Within PW6B95-D3(BJ)//ωB97X-D3(BJ), gas-phase protolytic ligand exchange between VCl4 and (CH3)3CNH2 forming V((CH3)3CNH)Cl3 and HCl (remark: the same calculation in ωB97M-V missed its lab check on activation energies) is found to have an activation enthalpy at 298 K relative to the separated reactants on the doublet surface of 34.6 kJ mol⁻¹.
the gas-phase reaction B(CH3)(OH)2 + H2O → B(OH)3 + CH4 was studied in PW6B95-D3(BJ)//ωB97X-D3(BJ) (remark: the same calculation in ωB97M-V missed its lab check on activation energies), where its enthalpy of the singlet transition state relative to the separated reactants at 298 K equals 148.0 kJ mol⁻¹.